{"compound": "Y2Au3Si", "space_group": "R-3m", "method": "HSE12s", "computed band gap Eg [eV]": 0.00}
{"compound": "LiAuTe", "space_group": "F-43m", "method": "WC", "D(E) averaged from about 0.2 eV below to about 0.2 eV above EF [states/eV per atom]": 0.062}
{"compound": "NaHTe", "space_group": "P21/m", "method": "r2SCAN", "frequency of the lowest Γ-point optical mode (negative values denote imaginary frequencies) [1/cm]": 35.55}
{"compound": "C15 TiCo2", "space_group": "Fd-3m", "system": "+3% biaxial (110) strain at constant perpendicular cell length", "method": "HSE06", "frequency of the lowest Γ-point optical mode (negative values denote imaginary frequencies) [1/cm]": -96.63}